Computed values

Formula & Symmetry & Method & Total magnetic moment per atom [μ_B/atom] \\
\hline
Ni(NO$_{3}$)$_{2}$ & #205 & r2SCAN+U & 0.22 \\